Calculated properties

Compound & Space group & Method & Result \\
\hline
cubic Cl6 Pt1 Rb2 & Fm-3m & r²SCAN+rVV10 & root-mean-square displacement of Rb along one axis at 298 K 0.155 Å; root-mean-square displacement of Pt along one axis at 298 K 0.110 Å; root-mean-square displacement of Cl along one axis at 298 K 0.148 Å \\
tetragonal Cs$_{2}$UO$_{4}$ (cesium monouranate) & I4/mmm & r2SCAN meta-GGA & root-mean-square displacement of Cs along one axis at 298 K 0.118 Å; root-mean-square displacement of U along one axis at 298 K 0.073 Å; root-mean-square displacement of O along one axis at 298 K 0.114 Å \\